compound; space group; functional; elastic shear modulus [GPa]; E [GPa]
AgZn2Al; Pmm2; DFT (r2SCAN); 31; 84
Na2PbNiO4; C2/m; r2SCAN+U; 61.2; 153
KBa2Bi2O7; I4/mmm; DFT (r2SCAN); 53; 136
Ba2BiAlO6; Fm-3m; DFT (r2SCAN); 94; 231